DFT results

MACE-MPA-0 (machine-learned potential) gives VZrC2 (P4/mmm) (remark: without LO-TO splitting) a highest zone-center phonon of 655 cm-1.
PBE+D3(BJ) gives AuAgS (Cmcm) an electron effective mass of 0.11 m_e.